Within PBEsol, the (11-20) surface of CsRbO (R3m) (4.1 Å film) is found to have an average nearest-neighbour interatomic distance of 2.553 Å, a vertical distance between the film's topmost and bottommost nuclei of 2.715 Å and a closest atom–atom distance of 2.532 Å. the (11-20) trigonal ZnNbF6 surface (No. 149) (7.5 Å film) was studied in r²SCAN, where its average nearest-neighbour interatomic distance equals 1.907 Å, its vertical distance between the film's topmost and bottommost nuclei equals 8.312 Å and its closest atom–atom distance equals 1.778 Å. Within r²SCAN, the (010) monoclinic Sc3Te2S2 surface (No. 12) (9.4 Å film) is found to have an average nearest-neighbour interatomic distance of 2.593 Å, a vertical distance between the film's topmost and bottommost nuclei of 8.479 Å and a closest atom–atom distance of 2.474 Å. Within r²SCAN, the (11-20) surface of KNaHg2Br6 (R-3) (7.1 Å film) is found to have an average nearest-neighbour interatomic distance of 2.693 Å, a vertical distance between the film's topmost and bottommost nuclei of 6.358 Å and a closest atom–atom distance of 2.510 Å.